DFT results

Formula	System	Functional	Remark	net charge on Si from ground-state IAO population analysis [e]
Si4O5N2 on Si(001)	Si atom (bonded to 1 F at 1.60 Å and 3 Si at 2.32 to 2.34 Å; bonded to the added F; 1.1 Å into the Si from the interface) at a Si dangling bond (backed by three Si, a model of the Pb1 centre) with added F (charge 0; 0.4 Å into the Si from the interface) in a stack	HSE06	one small model of the interface	0.54
HfO2/SiO2 on Si(001)	Si atom (bonded to 4 O at 1.60 to 1.63 Å; 3.9 Å from the defect's centre; 1.7 Å into the amorphous SiO2 from the SiO2/HfO2 interface nearest the channel's upper face) at interstitial O (charge 0; 1.1 Å into the amorphous SiO2 from the Si/SiO2 interface at the channel's upper face) in a stack	HSE06	one small model of the interface; atoms move off their sites	1.80